DFT results

4H-silicon carbide, nitrogen interstitial complexed with a hydrogen interstitial, 4H polytype, charge +1, spin 1/2, about Cs symmetry, nucleus: C with 1 H at 1.09 Å, 1 N at 1.35 Å and 2 Si at 1.87 Å, 1.35 Å from the atom with the most spin by r2SCAN on HSE06 geometries (remark: in a test radical the isotropic part was over 25% off the all-electron value) -> isotropic ¹³C hyperfine coupling a 1.26 MHz, axial ¹³C hyperfine coupling b (A∥ = a + 2b) 20.1 MHz
diamond (carbon), substitutional chlorine dopant, charge 0, spin 3/2, about C2v symmetry, nucleus: C with 4 C at 1.52 to 1.55 Å, 2.29 Å from the atom with the most spin, mean of 4 alike by HSE06 (remark: the ground state is unsure) -> isotropic ¹³C hyperfine coupling a 11.9 MHz, axial ¹³C hyperfine coupling b (A∥ = a + 2b) 1.01 MHz, net spin on the atom (in its Voronoi cell) 0.028 electrons, net s spin on the atom (in its PAW sphere) 0.005 electrons, net p spin on the atom (in its PAW sphere) 0.011 electrons
m-zirconia, carbon interstitial, charge +3, spin 1/2, about C1 symmetry, nucleus: C with 3 O at 1.35 to 1.39 Å and 3 Zr at 2.65 to 2.76 Å, part of the defect and with the most spin by HSE06 (remark: this charge is never the stable one) -> isotropic ¹³C hyperfine coupling a 439 MHz, axial ¹³C hyperfine coupling b (A∥ = a + 2b) 61.8 MHz, net spin on the atom (in its Voronoi cell) 0.590 electrons, net s spin on the atom (in its PAW sphere) 0.067 electrons, net p spin on the atom (in its PAW sphere) 0.303 electrons
Si2N2O (space group Cmc21), C on N's site next to interstitial H, charge -1, spin 1/2, about C1 symmetry, nucleus: C with 1 H at 1.76 Å and 3 Si at 1.77 to 1.78 Å, part of the defect, 1.76 Å from the atom with the most spin by r2SCAN on HSE06 geometries (remark: this charge is never the stable one; in a test radical the isotropic part was over 25% off the all-electron value) -> isotropic ¹³C hyperfine coupling a 77.4 MHz, axial ¹³C hyperfine coupling b (A∥ = a + 2b) 33.5 MHz
Si (silicon), carbon interstitial, charge +1, spin 1/2, about C2v symmetry, nucleus: C with 3 Si at 1.77 to 1.85 Å, part of the defect and with the most spin by HSE06 -> isotropic ¹³C hyperfine coupling a 59.9 MHz, axial ¹³C hyperfine coupling b (A∥ = a + 2b) 50.5 MHz, net spin on the atom (in its Voronoi cell) 0.569 electrons, net s spin on the atom (in its PAW sphere) 0.018 electrons, net p spin on the atom (in its PAW sphere) 0.288 electrons
α-quartz silica, carbon substituting for silicon complexed with boron substituting for silicon, charge 0, spin 1/2, about C1 symmetry, nucleus: C with 3 O at 1.20 to 1.34 Å, part of the defect, 2.6 Å from the atom with the most spin by DD-PBE0 on HSE06 geometries -> isotropic ¹³C hyperfine coupling a -0.18 MHz, axial ¹³C hyperfine coupling b (A∥ = a + 2b) 0.96 MHz, net spin on the atom (in its Voronoi cell) -0.001 electrons
AlN (aluminum nitride), carbon interstitial, charge 0, spin 1, about Cs symmetry, nucleus: C with 1 N at 1.31 Å and 3 Al at 1.91 to 2.27 Å, part of the defect and with the most spin by PBEsol on HSE06 geometries (remark: the ground state is unsure) -> isotropic ¹³C hyperfine coupling a 7.82 MHz, axial ¹³C hyperfine coupling b (A∥ = a + 2b) -18.7 MHz, net spin on the atom (in its Voronoi cell) 0.755 electrons
zinc-blende SiGe, vacancy on the silicon sublattice complexed with carbon substituting for silicon, an ordered alloy, charge +1, spin 1/2, about Cs symmetry, nucleus: C with 4 Ge at 2.07 to 2.09 Å, part of the defect, 2.07 Å from the atom with the most spin by r2SCAN on HSE06 geometries (remark: sensitive to the k-mesh; in a test radical the isotropic part was over 25% off the all-electron value) -> isotropic ¹³C hyperfine coupling a 35.6 MHz, axial ¹³C hyperfine coupling b (A∥ = a + 2b) 5.25 MHz